According to r2SCAN+rVV10, Ta4Fe3CoSi4 [Pm] has a bulk modulus of 215 GPa.
At the DFT-r2SCAN level, the (1 1 -1) surface of AgAuSe [C2/m] shows a surface energy per unit area of 0.24 J m⁻².
At the DFT-r2SCAN level, Al2Ti4N3 [P-3m1] shows a bulk modulus of 184 GPa.
According to DFT-r2SCAN, CaZn3Al2 [P6/mmm] has a V/N of 18.1 Å3/atom.
According to DFT-HSE06, CaWN2 [P63/mmc] has a calculated band-gap energy of 0.69 eV.
According to r2SCAN+rVV10, MgCuP [Pnma] has a net spin moment of 0.00 μB/atom.
At the r2SCAN+rVV10 level, the (1 1 0) surface of Cs2MgSnSe2S2 [P-42_1m] shows a surface energy per unit area of 0.25 J m⁻².
At the DFT-r2SCAN level, the (1 3 2) surface of Ir5Si4 [P4/m] shows a surface energy per unit area of 1.16 J m⁻².
At the DFT-r2SCAN level, TaMo2Ga2B4 [Immm] shows a V/N of 10.8 Å3/atom.
According to DFT-r2SCAN, V3WC3 [I-43m] has a net spin moment of 0.00 μB/atom.
At the DFT-r2SCAN level, NiCu17P9 [I-4m2] shows a crystallographic density Dx of 6.53 g/cc, an E_hull (compound itself excluded from the hull) of 6 meV per atom, a cohesive energy of 3.89 eV/atom and a total DOS at the Fermi energy of 0.40 per eV per atom.
According to DFT-PBEsol, RbLiGaSbTeO8 [P-4] has a V/N of 12.3 Å3/atom.